Within HSE06 (relaxed in HSE06), interstitial O in amorphous In-Ga-Zn oxide (In:Ga:Zn = 1:3:2) (remark: a learned potential made the glass; not checked against measurements, and a related check on crystals missed) is found to have a σ of ε(0/-2) over sites of 0.21 eV, a σ of ε(0/-1) over sites of 0.25 eV, a σ of ε(-1/-2) over sites of 0.24 eV, a width (standard deviation) of the distribution over sites of VBM-referenced (0/-2) transition levels of 0.22 eV, a width (standard deviation) of the distribution over sites of VBM-referenced (0/-1) transition levels of 0.27 eV and a width (standard deviation) of the distribution over sites of VBM-referenced (-1/-2) transition levels of 0.24 eV.
Within HSE06 (relaxed in HSE06), interstitial O in amorphous In-Zn oxide (In:Zn = 1:2) (remark: a learned potential made the glass; not checked against measurements, and a related check on crystals missed) is found to have a σ of ε(0/-2) over sites of 0.25 eV, a σ of ε(0/-1) over sites of 0.33 eV, a σ of ε(-1/-2) over sites of 0.34 eV, a width (standard deviation) of the distribution over sites of VBM-referenced (0/-2) transition levels of 0.23 eV, a width (standard deviation) of the distribution over sites of VBM-referenced (0/-1) transition levels of 0.31 eV and a width (standard deviation) of the distribution over sites of VBM-referenced (-1/-2) transition levels of 0.33 eV.
a single Cl-for-O substitution in a low-density model of amorphous InGaZnO4 at 5.24 g/cm³ was studied in DFT-r2SCAN (remark: a learned potential made the glass; not checked against measurements; some of its traps are shallow in r2SCAN, and may ionise in a larger cell), where its σ of ε(+1/-1) over sites equals 0.22 eV.
interstitial oxygen in amorphous indium gallium zinc oxide (In:Ga:Zn = 3:2:1) was studied in DFT-r2SCAN (remark: a learned potential made the glass; not checked against measurements, and a related check on crystals missed), where its σ of ε(0/-2) over sites equals 0.17 eV and its width (standard deviation) of the distribution over sites of VBM-referenced (0/-2) transition levels equals 0.19 eV.
H_i in a-Ga-Zn-O (Ga:Zn = 1:1) was studied in HISS (remark: a learned potential made the glass; not checked against measurements), where its SD over sites of the (+1/-1) CTL (hydridic H only at q = -1) equals 0.20 eV.
an O vacancy in amorphous In-Ga-Zn oxide (In:Ga:Zn = 10:1:1) was studied in DFT-r2SCAN (remark: a learned potential made the glass; not checked against measurements; the RPA puts such levels lower in energy; leaves out sites that trap nothing; some of its traps are shallow in r2SCAN, and may ionise in a larger cell), where its σ of ε(+2/0) over sites equals 0.39 eV, its SD of the (+2/0) CTL over sites, with any downhill hop taken in both charge states equals 0.29 eV and its σ of ε(+2/0) over sites, both charges on the same site equals 0.31 eV.
an O vacancy holding one H in amorphous In-Zn oxide (In:Zn = 1:1) was studied in HISS (remark: a learned potential made the glass; not checked against measurements; leaves out sites that trap nothing; some of its traps are shallow in r2SCAN, and may ionise in a larger cell), where its σ of ε(+1/-1) over sites equals 0.40 eV and its SD of the (+1/-1) CTL over sites, with any downhill hop taken in both charge states equals 0.27 eV.
Within HISS, the V_O-2H complex in a-InGaZnO with In:Ga:Zn = 1:1:2 (remark: a learned potential made the glass; not checked against measurements) is found to have a σ of ε(+2/0) over sites of 0.28 eV and a SD of the (+2/0) CTL over sites, with any downhill hop taken in both charge states of 0.30 eV.